Computed values

compound & system & method & remark & Fermi-contact term A_iso for Ga-69, atom of highest spin density, q = 0 [MHz] \\
\hline
near-interface As vacancy in Al₂O₃/In₀.₅Ga₀.₅As(110) & 7.1 Å deep in In₀.₅Ga₀.₅As, measured from interface 1 (upper (110) face of In₀.₅Ga₀.₅As against Al₂O₃), 2 Ga + 2 In neighbours & hybrid DFT (HSE06) & one site in one model; this method missed its lab check & 1559.0 \\